DFT results

Compound & Case & Method & Remark & Result \\
\hline
planar-constrained hexagonal h-AlN with 12.5% of the cations replaced by Sr and 12.5% by Si & stress-free, one quasi-random Al36Sr6Si6N48 cell & PBEsol & not checked against measurements & lattice parameter a 3.402 Å; unit-cell parameter c 4.297 Å \\
the second intermediate in the aqueous oxidation of the Si-Ge bond of Si(OH)3-Ge(GeH3)3 (a cluster model of SiGe) by peracetic acid & 3 further explicit waters, etchant at 1 mol/L, multistep oxidation; at this point: adduct & B3LYP-D4/C-PCM & - & internuclear distance of the scissile Si–Ge bond to the leaving group 2.412 Å \\